DFT (r2SCAN) gives LuNiOsSi2 (space group I-4m2, No. 119) an unscreened free-carrier plasma energy ħω_p of 4.37 eV, a lowest of the three principal unscreened plasma energies of 3.90 eV, a lowest plasmon energy of 18.49 eV, a −ε′/ε″ (633 nm) of 0.22, a total solar absorptance of an opaque surface of 44 % and a T_vis of a 10 nm film of 28 %.
DFT (r2SCAN) gives ScZr2Pt9 (space group P4/mmm) an unscreened free-carrier plasma energy ħω_p of 3.40 eV, a lowest of the three principal unscreened plasma energies of 3.32 eV, a lowest plasmon energy of 12.61 eV, a total solar absorptance of an opaque surface of 45 %, a T_vis of a 10 nm film of 13 % and a width of the energy range where the principal components of Re ε differ in sign of 0.00 eV.